Relaxed structures from a DFT study of these cases:
- a Ge dangling bond (backed by two Ge and one O) with P in place of the Ge near the interface of GeO2 on Ge(001)
- a Ge dangling bond (backed by two Ge and one O) near the interface of GeO2 on Ge(001)

They can include metastable forms and reference structures, such as a clean host or a free molecule. Learned potentials proposed many of the starting structures, and made any amorphous part.

A periodic cell (Ge123H5O63P, charge -2), relaxed in r2SCAN:
192
Lattice="11.3532 0 0 0 11.3532 0 0.4811 -0.3806 28.5721" pbc="T T T"
O 4.98 4.811 0.141
H 4.359 9.283 0.094
O 5.738 0.541 0.558
O 3.148 2.797 0.839
O 8.571 8.179 0.789
H 11.112 5.361 0.985
Ge 7.168 1.323 1.312
Ge 2.014 7.399 1.252
Ge 9.762 9.413 1.335
Ge 1.978 1.611 1.495
Ge 10.156 4.304 1.538
Ge 3.843 9.124 1.513
Ge 4.253 4.006 1.552
Ge 7.443 7.082 1.695
Ge 8.594 11.157 2.643
Ge 0.202 8.35 2.675
Ge 3.086 11.147 2.727
Ge 0.172 2.717 2.778
Ge 5.904 2.759 2.849
Ge 2.913 5.616 2.773
Ge 5.731 8.345 2.871
Ge 8.743 5.562 3.041
Ge 10.058 1.221 4.106
Ge 4.484 1.232 4.194
Ge 1.541 4.165 4.223
Ge 7.188 9.834 4.191
Ge 1.528 9.853 4.16
Ge 7.256 4.136 4.336
Ge 4.394 6.882 4.29
Ge 10.215 7.017 4.29
Ge 3.031 2.715 5.553
Ge 8.72 2.67 5.615
Ge 2.971 8.406 5.593
Ge 8.687 8.446 5.584
Ge 0.127 11.24 5.601
Ge 5.824 5.531 5.727
Ge 0.206 5.567 5.715
Ge 5.869 11.243 5.682
Ge 1.576 1.319 6.992
Ge 7.279 7.013 7.033
Ge 4.411 9.808 7.039
Ge 7.3 1.3 7.085
Ge 4.399 4.091 7.091
Ge 10.107 4.12 7.062
Ge 1.617 6.996 7.101
Ge 10.078 9.832 7.062
Ge 2.996 -0.089 8.416
Ge 8.689 5.588 8.435
Ge 8.709 -0.098 8.511
Ge 0.208 2.73 8.464
Ge 5.87 2.721 8.48
Ge 3.039 5.576 8.503
Ge 0.174 8.423 8.47
Ge 5.863 8.414 8.462
Ge 4.419 1.303 9.868
Ge 10.151 1.32 9.913
Ge 1.604 4.149 9.916
Ge 7.277 4.186 9.868
Ge 4.47 6.995 9.912
Ge 10.104 6.986 9.883
Ge 1.611 9.848 9.867
Ge 7.262 9.838 9.914
Ge 0.232 -0.104 11.319
Ge 5.814 -0.094 11.305
Ge 3.055 2.735 11.325
Ge 8.74 2.81 11.258
Ge 5.873 5.567 11.33
Ge 11.536 5.591 11.302
Ge 8.701 8.417 11.314
Ge 3.066 8.473 11.281
Ge 7.241 1.417 12.598
Ge 1.63 7.04 12.653
Ge 7.27 7.002 12.743
Ge 10.159 9.822 12.725
Ge 1.67 1.286 12.762
Ge 4.446 4.166 12.782
Ge 10.134 4.176 12.756
Ge 4.418 9.865 12.801
Ge 8.665 -0.003 13.918
Ge 0.269 2.745 14.113
Ge 2.983 5.637 14.115
Ge 5.905 2.749 14.172
Ge 8.737 5.645 14.161
Ge 0.282 8.399 14.157
Ge 5.838 8.414 14.166
Ge 3.05 -0.078 14.309
Ge 10.133 1.274 15.386
Ge 7.375 9.88 15.359
Ge 7.307 4.233 15.573
Ge 1.558 4.258 15.569
Ge 10.294 6.896 15.597
Ge 4.321 7.055 15.616
Ge 4.55 1.325 15.692
Ge 1.6 9.804 15.748
Ge 9.244 8.914 16.583
Ge 9.025 2.957 16.745
Ge 10.93 10.783 16.759
Ge 6.052 -0.201 16.932
Ge 3.344 3.139 16.918
Ge 5.677 5.508 16.9
P 11.382 5.319 17.083
O 10.259 4.187 17.282
Ge 2.972 8.38 17.277
O 4.529 4.319 17.573
H 6.918 0.599 17.906
O 6.433 6.462 18.211
O 8.455 8.834 18.198
O 8.558 2.241 18.302
O 10.846 0.176 18.398
O 2.599 2.477 18.398
Ge 4.7 9.725 18.391
O 2.119 7.329 18.529
O 10.668 7.395 19.348
O 3.925 11.079 19.254
O 6.724 3.9 19.54
O 1.127 9.625 19.566
Ge 0.97 7.888 19.736
Ge 9.232 8.369 19.683
O 5.517 8.768 19.669
Ge 8.243 3.042 19.809
Ge 6.375 7.25 19.771
Ge 11.154 10.721 19.904
Ge 2.636 2.989 20.057
O 9.616 4.04 20.191
O 3.825 4.238 20.327
O 1.107 3.736 20.42
O 7.972 7.488 20.49
O 9.796 9.794 20.543
Ge 5.505 4.426 20.709
Ge 3.968 0.229 20.908
O 11.696 0.575 21.005
O 5.675 6.146 20.958
O 2.941 1.622 21.098
O 8.028 1.896 21.109
O 5.613 0.649 21.337
Ge 10.962 3.86 21.291
O 1.247 7.524 21.43
O 3.465 10.241 21.898
Ge 6.569 1.898 22.084
O 10.891 5.358 22.136
O 5.879 3.508 22.155
O 10.679 2.641 22.497
Ge 11.312 1.023 22.643
O 5.671 8.435 22.565
Ge 0.426 6.7 22.754
O 10.118 -0.073 23.234
Ge 4.393 9.498 23.174
O 7.698 6.432 23.636
O 10.45 7.539 23.585
O 1.355 0.958 23.689
O 6.969 1.526 23.725
O 3.401 2.887 23.678
Ge 6.107 7.176 23.734
O 1.717 6.211 23.825
O 4.673 6.128 23.897
H 3.922 3.574 24.111
O 3.208 8.6 24.09
O 4.997 10.827 24.139
Ge 3.183 6.9 24.516
O 7.904 10.355 24.545
Ge 6.541 0.094 24.629
Ge 2.089 2.24 24.628
Ge 9.222 6.707 24.563
O 0.878 3.478 24.822
Ge 9.501 -0.288 24.866
O 9.961 5.192 25.032
O 6.014 8.197 25.167
O 10.378 9.765 25.598
H 9.463 0.992 25.673
Ge 11.148 4.264 25.934
O 8.711 7.585 26.001
O 2.763 1.566 26.09
O 3.077 6.596 26.226
O 6.408 0.652 26.279
O 1.618 10.272 26.4
Ge 7.075 7.973 26.528
O 0.495 7.716 26.698
O 10.294 2.965 26.756
Ge 11.514 9.414 26.852
Ge 2.627 0.149 27.097
O 0.767 5.077 27.133
O 6.375 6.585 27.304
Ge 1.695 6.581 27.367
O 4.17 10.717 27.374
O 6.916 9.445 27.459
Ge 5.906 10.901 27.537
O 8.078 4.328 27.66
Ge 9.313 3.191 28.215
O 10.868 9.81 28.429
O 8.551 1.617 28.504
Ge 6.927 5.39 28.478
O 1.788 0.587 28.558

A periodic cell (Ge123H5O63P, charge -1, net moment 1 μB), relaxed in r2SCAN:
192
Lattice="11.3532 0 0 0 11.3532 0 0.4811 -0.3806 28.5721" pbc="T T T"
O 4.988 4.834 0.126
H 4.353 9.296 0.076
O 5.763 0.567 0.563
O 3.154 2.82 0.828
O 8.573 8.211 0.788
H 11.127 5.402 0.998
Ge 7.189 1.352 1.311
Ge 2.022 7.423 1.266
Ge 9.76 9.45 1.323
Ge 1.976 1.637 1.472
Ge 4.265 4.024 1.532
Ge 10.168 4.34 1.535
Ge 3.853 9.154 1.499
Ge 7.447 7.104 1.678
Ge 8.596 11.179 2.647
Ge 0.198 8.38 2.663
Ge 3.072 11.171 2.719
Ge 0.176 2.741 2.767
Ge 5.91 2.781 2.838
Ge 2.926 5.632 2.76
Ge 5.733 8.358 2.864
Ge 8.743 5.587 3.034
Ge 10.063 1.249 4.097
Ge 4.488 1.252 4.178
Ge 1.545 4.189 4.21
Ge 1.526 9.873 4.153
Ge 7.187 9.853 4.183
Ge 7.258 4.159 4.326
Ge 4.394 6.902 4.283
Ge 10.217 7.04 4.278
Ge 3.026 2.728 5.544
Ge 8.714 2.687 5.609
Ge 2.965 8.421 5.587
Ge 8.683 8.459 5.577
Ge 0.12 11.254 5.595
Ge 5.818 5.545 5.719
Ge 0.203 5.584 5.703
Ge 5.861 11.257 5.673
Ge 1.573 1.333 6.98
Ge 10.104 4.136 7.049
Ge 7.275 7.026 7.022
Ge 4.405 9.822 7.029
Ge 7.293 1.312 7.074
Ge 4.397 4.104 7.08
Ge 1.612 7.009 7.09
Ge 10.073 9.846 7.054
Ge 2.985 -0.083 8.408
Ge 8.676 5.591 8.426
Ge 8.694 -0.092 8.503
Ge 0.194 2.737 8.453
Ge 5.858 2.724 8.473
Ge 3.025 5.578 8.495
Ge 0.16 8.426 8.462
Ge 5.852 8.422 8.452
Ge 4.405 1.308 9.859
Ge 10.138 1.326 9.899
Ge 1.591 4.151 9.906
Ge 7.266 4.188 9.859
Ge 4.46 6.999 9.898
Ge 10.088 6.989 9.872
Ge 7.25 9.842 9.905
Ge 1.598 9.853 9.855
Ge 0.212 -0.105 11.307
Ge 5.793 -0.097 11.295
Ge 3.035 2.733 11.317
Ge 8.718 2.803 11.251
Ge 5.856 5.566 11.32
Ge 11.513 5.584 11.291
Ge 8.681 8.414 11.306
Ge 3.043 8.464 11.268
Ge 7.22 1.412 12.59
Ge 1.61 7.033 12.639
Ge 10.114 4.17 12.745
Ge 7.252 6.998 12.735
Ge 10.141 9.821 12.71
Ge 1.647 1.284 12.75
Ge 4.427 4.165 12.769
Ge 4.399 9.858 12.786
Ge 8.639 -0.016 13.91
Ge 0.241 2.733 14.107
Ge 2.959 5.628 14.105
Ge 0.257 8.39 14.142
Ge 5.875 2.74 14.165
Ge 8.711 5.631 14.152
Ge 5.811 8.402 14.158
Ge 3.018 -0.094 14.293
Ge 7.348 9.869 15.349
Ge 10.106 1.26 15.377
Ge 1.535 4.248 15.557
Ge 7.28 4.222 15.564
Ge 10.271 6.888 15.58
Ge 4.294 7.045 15.608
Ge 4.519 1.309 15.675
Ge 1.577 9.787 15.737
Ge 9.217 8.898 16.574
Ge 8.989 2.934 16.738
Ge 10.906 10.764 16.741
Ge 6.023 -0.212 16.922
Ge 3.307 3.112 16.908
Ge 5.647 5.493 16.891
P 11.347 5.304 17.075
O 10.223 4.174 17.248
Ge 2.95 8.371 17.276
O 4.507 4.285 17.539
H 6.894 0.607 17.875
O 6.388 6.462 18.196
O 8.44 8.816 18.189
O 8.546 2.236 18.305
O 10.826 0.148 18.378
O 2.558 2.472 18.391
Ge 4.68 9.72 18.393
O 2.093 7.318 18.516
O 3.917 11.081 19.249
O 10.656 7.386 19.346
O 6.739 3.921 19.539
O 1.116 9.616 19.567
Ge 0.957 7.88 19.738
Ge 9.217 8.357 19.678
O 5.503 8.765 19.662
Ge 8.252 3.053 19.81
Ge 6.354 7.242 19.764
Ge 11.138 10.711 19.895
Ge 2.629 2.985 20.052
O 9.636 4.042 20.175
O 3.839 4.218 20.293
O 1.121 3.762 20.435
O 7.955 7.471 20.475
O 9.78 9.785 20.532
Ge 5.507 4.423 20.706
Ge 3.971 0.235 20.904
O 11.669 0.584 20.982
O 5.651 6.145 20.953
O 2.926 1.614 21.089
O 8.037 1.909 21.11
O 5.617 0.665 21.317
Ge 10.968 3.871 21.295
O 1.25 7.511 21.427
O 3.482 10.244 21.895
Ge 6.576 1.902 22.08
O 5.879 3.51 22.154
O 10.891 5.359 22.159
O 10.684 2.649 22.498
Ge 11.302 1.025 22.628
O 5.683 8.433 22.57
Ge 0.432 6.704 22.764
O 10.108 -0.069 23.22
Ge 4.411 9.509 23.172
O 10.458 7.551 23.589
O 1.339 0.96 23.684
O 6.991 1.525 23.716
O 3.404 2.876 23.655
O 7.708 6.439 23.668
Ge 6.118 7.189 23.756
O 4.68 6.146 23.933
O 1.72 6.239 23.855
H 3.92 3.572 24.079
O 3.22 8.625 24.094
O 5.019 10.838 24.134
Ge 3.191 6.931 24.533
Ge 6.563 0.102 24.629
Ge 2.092 2.24 24.61
Ge 9.238 6.728 24.582
O 7.925 10.357 24.575
O 0.909 3.502 24.831
Ge 9.527 -0.286 24.863
O 9.999 5.231 25.079
O 6.028 8.231 25.174
O 10.438 9.773 25.573
H 9.503 0.99 25.678
Ge 11.194 4.291 25.953
O 8.731 7.622 26.013
O 2.767 1.554 26.067
O 6.426 0.672 26.276
O 3.088 6.67 26.255
O 1.667 10.225 26.442
Ge 7.092 8.005 26.531
O 10.338 2.994 26.776
O 0.469 7.719 26.81
Ge 11.522 9.431 26.872
Ge 2.642 0.153 27.091
O 0.835 5.085 27.157
O 6.391 6.605 27.292
Ge 1.72 6.606 27.395
O 4.191 10.751 27.406
O 6.922 9.462 27.483
Ge 5.928 10.93 27.539
O 8.094 4.343 27.658
Ge 9.334 3.216 28.214
O 10.833 9.873 28.421
O 1.788 0.612 28.541
O 8.582 1.64 28.511
Ge 6.938 5.41 28.46

A periodic cell (Ge123H5O63P), relaxed in r2SCAN:
192
Lattice="11.3532 0 0 0 11.3532 0 0.4811 -0.3806 28.5721" pbc="T T T"
O 5.006 4.842 0.121
H 4.357 9.294 0.067
O 5.794 0.575 0.575
O 3.167 2.827 0.831
O 8.585 8.229 0.795
H 11.15 5.424 1.018
Ge 7.215 1.364 1.316
Ge 2.04 7.434 1.291
Ge 9.77 9.472 1.321
Ge 1.979 1.649 1.456
Ge 4.286 4.03 1.523
Ge 10.188 4.358 1.538
Ge 3.871 9.17 1.493
Ge 7.458 7.113 1.666
Ge 0.203 8.394 2.664
Ge 3.062 11.178 2.719
Ge 8.607 11.187 2.658
Ge 0.187 2.75 2.767
Ge 5.923 2.787 2.836
Ge 2.949 5.634 2.759
Ge 5.741 8.355 2.866
Ge 8.75 5.596 3.034
Ge 10.075 1.262 4.097
Ge 4.498 1.256 4.17
Ge 1.556 4.199 4.207
Ge 1.529 9.877 4.159
Ge 7.193 9.859 4.183
Ge 7.267 4.168 4.324
Ge 4.402 6.909 4.286
Ge 10.224 7.045 4.276
Ge 3.027 2.725 5.543
Ge 8.714 2.689 5.612
Ge 2.967 8.421 5.593
Ge 8.685 8.457 5.58
Ge 0.118 11.254 5.599
Ge 5.819 5.544 5.721
Ge 0.206 5.584 5.7
Ge 5.86 11.255 5.673
Ge 1.575 1.333 6.978
Ge 10.107 4.137 7.047
Ge 7.278 7.025 7.021
Ge 4.406 9.822 7.031
Ge 7.292 1.311 7.072
Ge 4.401 4.102 7.077
Ge 1.613 7.006 7.089
Ge 10.074 9.845 7.055
Ge 2.981 -0.09 8.41
Ge 8.671 5.58 8.427
Ge 8.685 -0.101 8.504
Ge 0.188 2.729 8.454
Ge 5.851 2.713 8.476
Ge 3.016 5.563 8.495
Ge 0.151 8.415 8.465
Ge 5.848 8.417 8.453
Ge 4.398 1.299 9.861
Ge 10.131 1.316 9.896
Ge 1.584 4.139 9.907
Ge 7.261 4.177 9.858
Ge 4.457 6.987 9.893
Ge 10.079 6.979 9.873
Ge 1.591 9.844 9.852
Ge 7.245 9.833 9.906
Ge 0.199 -0.12 11.305
Ge 5.78 -0.114 11.296
Ge 3.023 2.718 11.321
Ge 8.703 2.782 11.253
Ge 5.847 5.551 11.32
Ge 11.498 5.565 11.291
Ge 3.027 8.441 11.264
Ge 8.669 8.397 11.309
Ge 7.207 1.393 12.594
Ge 1.597 7.013 12.636
Ge 1.633 1.267 12.749
Ge 10.102 4.151 12.744
Ge 7.241 6.98 12.737
Ge 10.13 9.806 12.707
Ge 4.416 4.151 12.767
Ge 4.388 9.835 12.779
Ge 8.624 -0.04 13.914
Ge 11.575 2.71 14.11
Ge 2.944 5.607 14.106
Ge 0.242 8.371 14.138
Ge 5.856 2.72 14.167
Ge 8.696 5.606 14.153
Ge 5.793 8.377 14.16
Ge 2.998 -0.123 14.287
Ge 10.089 1.235 15.381
Ge 7.332 9.845 15.35
Ge 1.522 4.225 15.555
Ge 7.264 4.199 15.566
Ge 10.259 6.869 15.573
Ge 4.277 7.023 15.612
Ge 4.501 1.28 15.668
Ge 1.564 9.761 15.738
Ge 9.201 8.871 16.575
Ge 8.967 2.905 16.744
Ge 10.892 10.736 16.739
Ge 3.283 3.076 16.907
Ge 5.628 5.467 16.892
Ge 6.006 11.118 16.921
P 11.326 5.279 17.077
O 10.198 4.156 17.23
Ge 2.938 8.351 17.285
O 4.496 4.241 17.517
H 6.881 0.602 17.856
O 6.355 6.447 18.193
O 8.435 8.78 18.189
O 8.546 2.22 18.316
O 10.815 0.113 18.374
O 2.535 2.449 18.391
Ge 4.671 9.701 18.403
O 2.078 7.296 18.514
O 3.918 11.067 19.253
O 10.655 7.359 19.359
O 6.752 3.921 19.545
O 1.111 9.594 19.575
Ge 9.213 8.329 19.683
O 5.499 8.748 19.665
Ge 8.262 3.049 19.82
Ge 6.343 7.22 19.767
Ge 0.954 7.858 19.75
Ge 11.13 10.689 19.899
Ge 2.627 2.965 20.053
O 9.65 4.037 20.179
O 3.851 4.186 20.272
O 1.129 3.758 20.442
O 7.947 7.441 20.472
O 9.77 9.763 20.531
Ge 5.511 4.404 20.711
Ge 3.978 0.224 20.909
O 11.656 0.572 20.976
O 5.638 6.129 20.956
O 2.918 1.592 21.088
O 8.049 1.904 21.117
O 5.624 0.663 21.312
Ge 10.978 3.864 21.306
O 1.264 7.487 21.435
O 3.5 10.232 21.902
Ge 6.587 1.892 22.085
O 5.885 3.498 22.161
O 10.911 5.341 22.19
O 10.692 2.639 22.506
Ge 11.302 1.013 22.626
O 5.699 8.417 22.58
Ge 0.447 6.695 22.783
O 10.112 -0.085 23.221
Ge 4.434 9.504 23.179
O 3.411 2.859 23.632
O 10.471 7.549 23.598
O 1.332 0.955 23.693
O 7.017 1.511 23.715
O 7.724 6.43 23.702
Ge 6.134 7.185 23.777
O 1.727 6.254 23.897
H 3.928 3.561 24.045
O 4.693 6.147 23.97
O 3.239 8.633 24.109
O 5.045 10.834 24.139
Ge 6.588 0.095 24.636
Ge 2.105 2.235 24.601
Ge 9.259 6.733 24.604
Ge 3.207 6.945 24.557
O 7.949 10.348 24.611
Ge 9.556 -0.296 24.872
O 0.951 3.519 24.852
O 10.041 5.255 25.129
O 6.047 8.245 25.183
O 10.486 9.768 25.573
H 9.545 0.98 25.688
O 2.794 1.54 26.049
Ge 11.245 4.309 25.979
O 8.755 7.638 26.029
O 6.444 0.678 26.282
O 3.11 6.72 26.291
Ge 7.113 8.019 26.536
O 1.709 10.194 26.477
O 10.391 3.01 26.802
O 0.469 7.724 26.918
Ge 11.541 9.443 26.897
Ge 2.665 0.155 27.089
O 0.895 5.093 27.192
O 6.41 6.612 27.288
Ge 1.755 6.625 27.427
O 6.928 9.462 27.509
O 4.212 10.773 27.451
Ge 5.952 10.942 27.548
O 8.118 4.345 27.663
Ge 9.363 3.225 28.22
Ge 6.957 5.415 28.448
O 10.826 9.916 28.428
O 1.792 0.635 28.526
O 8.618 1.648 28.523

A periodic cell (Ge123H5O63P, charge +1, net moment 1 μB), relaxed in r2SCAN:
192
Lattice="11.3532 0 0 0 11.3532 0 0.4811 -0.3806 28.5721" pbc="T T T"
H 4.354 9.294 0.05
O 5.001 4.844 0.11
O 5.792 0.572 0.569
O 3.161 2.832 0.828
O 8.579 8.234 0.789
H 11.15 5.431 1.008
Ge 7.21 1.368 1.296
Ge 2.032 7.433 1.267
Ge 9.764 9.478 1.301
Ge 1.971 1.651 1.439
Ge 4.282 4.035 1.508
Ge 10.182 4.364 1.514
Ge 3.864 9.17 1.474
Ge 7.451 7.113 1.645
Ge 8.604 11.195 2.649
Ge 2.941 5.644 2.749
Ge 0.201 8.396 2.651
Ge 3.059 11.178 2.705
Ge 0.177 2.757 2.752
Ge 5.92 2.788 2.828
Ge 5.736 8.36 2.852
Ge 8.745 5.597 3.017
Ge 10.072 1.267 4.083
Ge 1.525 9.881 4.142
Ge 4.493 1.258 4.151
Ge 1.55 4.202 4.186
Ge 7.188 9.864 4.162
Ge 7.263 4.172 4.308
Ge 4.4 6.913 4.271
Ge 10.218 7.048 4.255
Ge 3.022 2.729 5.536
Ge 8.711 2.693 5.606
Ge 2.962 8.426 5.585
Ge 8.679 8.459 5.571
Ge 0.115 11.258 5.59
Ge 5.816 5.549 5.713
Ge 0.202 5.591 5.69
Ge 5.855 11.257 5.665
Ge 1.571 1.335 6.965
Ge 10.105 4.142 7.032
Ge 7.274 7.028 7.009
Ge 4.401 9.825 7.018
Ge 10.069 9.85 7.039
Ge 7.286 1.313 7.058
Ge 4.397 4.106 7.063
Ge 1.608 7.01 7.076
Ge 2.976 -0.086 8.408
Ge 8.67 5.586 8.425
Ge 5.844 8.42 8.45
Ge 8.681 -0.098 8.502
Ge 0.184 2.733 8.45
Ge 5.846 2.718 8.473
Ge 3.011 5.567 8.492
Ge 0.146 8.421 8.461
Ge 7.257 4.183 9.849
Ge 1.585 9.849 9.843
Ge 4.393 1.305 9.854
Ge 10.126 1.321 9.887
Ge 1.58 4.142 9.898
Ge 4.451 6.993 9.883
Ge 10.075 6.987 9.864
Ge 7.24 9.836 9.898
Ge 0.193 -0.115 11.308
Ge 5.777 -0.108 11.298
Ge 3.017 2.721 11.325
Ge 8.697 2.787 11.256
Ge 5.843 5.558 11.321
Ge 11.495 5.571 11.292
Ge 3.022 8.446 11.268
Ge 8.665 8.403 11.312
Ge 7.204 1.395 12.591
Ge 1.593 7.017 12.634
Ge 1.627 1.269 12.747
Ge 10.098 4.157 12.739
Ge 7.236 6.987 12.733
Ge 10.13 9.807 12.705
Ge 4.414 4.156 12.762
Ge 4.383 9.842 12.774
Ge 8.62 -0.038 13.921
Ge 11.571 2.717 14.116
Ge 2.942 5.612 14.114
Ge 0.24 8.373 14.145
Ge 5.853 2.723 14.173
Ge 8.692 5.613 14.158
Ge 5.787 8.383 14.165
Ge 2.992 -0.118 14.294
Ge 10.084 1.243 15.38
Ge 7.32 9.853 15.355
Ge 1.513 4.236 15.558
Ge 7.256 4.208 15.562
Ge 10.251 6.878 15.578
Ge 4.268 7.036 15.611
Ge 4.496 1.285 15.669
Ge 1.559 9.767 15.739
Ge 9.19 8.88 16.582
Ge 8.955 2.908 16.75
Ge 10.884 10.746 16.746
Ge 3.275 3.082 16.913
Ge 5.623 5.479 16.901
Ge 5.997 11.125 16.93
P 11.315 5.283 17.09
O 10.19 4.158 17.221
Ge 2.931 8.358 17.297
O 4.489 4.251 17.507
H 6.876 0.612 17.857
O 6.34 6.466 18.194
O 8.427 8.785 18.192
O 8.529 2.225 18.315
O 10.81 0.121 18.375
O 2.527 2.457 18.391
Ge 4.663 9.711 18.417
O 2.064 7.295 18.505
O 10.646 7.362 19.349
O 3.911 11.081 19.252
O 6.756 3.94 19.545
O 1.103 9.595 19.555
Ge 0.944 7.86 19.748
Ge 9.208 8.332 19.688
O 5.495 8.759 19.671
Ge 8.259 3.059 19.824
Ge 6.336 7.229 19.778
Ge 11.129 10.692 19.9
Ge 2.623 2.975 20.057
O 9.659 4.034 20.16
O 3.857 4.189 20.256
O 1.131 3.779 20.439
O 7.942 7.444 20.474
O 9.769 9.765 20.531
Ge 5.511 4.411 20.714
Ge 3.972 0.237 20.912
O 11.659 0.573 20.973
O 5.627 6.136 20.96
O 2.907 1.601 21.088
O 8.046 1.913 21.117
O 5.619 0.676 21.303
Ge 10.977 3.872 21.302
O 1.256 7.495 21.431
O 3.494 10.239 21.895
Ge 6.584 1.898 22.085
O 5.883 3.506 22.162
O 10.897 5.352 22.18
O 10.695 2.647 22.499
Ge 11.297 1.017 22.622
O 5.689 8.422 22.57
Ge 0.436 6.702 22.778
O 10.1 -0.077 23.21
Ge 4.427 9.509 23.172
O 3.414 2.852 23.626
O 10.46 7.557 23.591
O 1.323 0.954 23.694
O 7.015 1.514 23.713
O 7.713 6.433 23.695
Ge 6.124 7.188 23.766
O 1.714 6.261 23.895
H 3.931 3.554 24.039
O 4.683 6.151 23.962
O 3.23 8.639 24.101
O 5.037 10.839 24.132
Ge 3.198 6.951 24.545
Ge 6.582 0.097 24.629
Ge 2.103 2.236 24.592
Ge 9.248 6.737 24.593
O 7.941 10.348 24.609
O 0.956 3.528 24.84
Ge 9.548 -0.293 24.862
O 10.035 5.26 25.119
O 6.035 8.251 25.172
O 10.485 9.771 25.557
H 9.54 0.98 25.683
O 2.785 1.54 26.045
Ge 11.241 4.312 25.96
O 8.746 7.64 26.024
O 6.436 0.681 26.276
O 3.099 6.73 26.282
Ge 7.104 8.026 26.52
O 1.713 10.178 26.481
O 10.387 3.01 26.784
O 11.8 7.724 26.928
Ge 11.533 9.446 26.884
Ge 2.658 0.152 27.077
O 0.884 5.092 27.184
O 6.396 6.619 27.276
Ge 1.74 6.625 27.406
O 6.917 9.461 27.505
O 4.205 10.78 27.461
Ge 5.946 10.944 27.537
O 8.11 4.347 27.644
Ge 9.357 3.228 28.194
Ge 6.949 5.418 28.424
O 10.813 9.926 28.415
O 1.783 0.635 28.516
O 8.614 1.652 28.511
